Computed values

- Pt2Pd8Sn (space group C2/m, #12), (001) slab, d_slab = 11.9 Å: HSE average DOS within approximately ±0.2 eV of the Fermi level 0.824 states/eV per atom
- ordered Ba0.5Sr0.5Ge (space group Pmc2_1, #26): HSE average DOS within approximately ±0.4 eV of the Fermi level 0.285 states/eV per atom
- Np2Ni2In (space group P4/mbm, #127), (100) slab, d_slab = 10.5 Å: LDA+SOC (remark: not the ground state) average DOS within approximately ±0.2 eV of the Fermi level 2.970 states/eV per atom, maximum site-projected spin moment 3.272 μ_B, largest single-atom μ_orb (magnitude) 3.616 μ_B
- Cr8Rh (space group I4/mmm, #139): HSE12s average DOS within approximately ±0.4 eV of the Fermi level 0.595 states/eV per atom
- 3R β-CuCNS (space group R3m, #160): r²SCAN unit cell dimension a 3.787 Å, unit cell dimension c 16.38 Å; vs experiment: a = 3.856, c = 16.453 Å (β, 3R, single crystal, X-ray diffraction)
- Cs2CaCl2I2 (space group I4/mmm, #139): HSE unit cell dimension a 5.507 Å, unit cell dimension c 19.37 Å
- Mg4PbSe5 (space group Imm2, #44): GGA-PBEsol ΔHf -1.01 eV/atom
- Ca2MnI6, neutral Vac_{I} in a sheet, simulation box of 36 atoms: r²SCAN geometric thickness (center to center of the outermost atoms) 3.680 Å, average outward displacement of the defect's nearest neighbors 0.399 Å, maximum host-atom displacement Δr_max 0.511 Å
- BaGaAl (space group P4/nmm, #129), (100) slab, d_slab = 4.4 Å: PBEsol+D3(BJ) (remark: doubtful: it includes the strain energy of another functional's geometry) surface energy γ 0.99 J m-2
- Sn2Ge3Se4Te (space group Cm, #8), (010) slab, d_slab = 6.1 Å: HSE mean distance to the closest neighbouring atom 2.557 Å, slab thickness d between the centres of the outermost atoms 4.242 Å, shortest interatomic contact 2.301 Å
- CuBSSe (space group Cc, #9), Te_{S}, 1-in-10 replacement: r²SCAN unit cell dimension a 7.321 Å, b 7.323 Å, unit cell dimension c 5.912 Å, average of the 2 shortest interatomic distances from the doping site 2.238 Å, relative change in mean atomic volume 2.331 %
- RuNiCu (space group Imm2, #44), (010) slab, d_slab = 9.0 Å: optB86b-vdW (remark: doubtful: it includes the strain energy of another functional's geometry) surface energy γ 2.44 J m-2
- RbLi2YCl6 (space group R-3), neutral Cl vacancy, 40-atom cell, from the pure elements: WC (remark: doubtful: it includes the strain energy of another functional's geometry) energy of formation 4.87 eV
- KAt (space group Fm-3m), (110) surface, 12.7 Å film: WC (remark: doubtful: it includes the strain energy of another functional's geometry) surface energy γ 0.16 J m-2
- Ta2Mo (space group P-3m1), (11-20) surface, 9.1 Å film: r²SCAN mean distance to the closest neighbouring atom 2.709 Å, slab thickness d between the centres of the outermost atoms 6.990 Å, shortest interatomic contact 2.676 Å
- CdHg4Zn3S8 (space group P3m1, #156), Al_{Zn} (site 3 of 3), 1-in-9 replacement: PET-OMAD-S (machine-learned potential) substitution energy E_sub -0.47 eV